Calculated properties

Q: What does PBEsol give for Ba₃P₂O₂Se₆ (space group P-3m1) (-1.5% biaxial strain parallel to (0001))?
A: The lowest zone-centre optic mode frequency (negative when imaginary) is -31.61 cm⁻¹.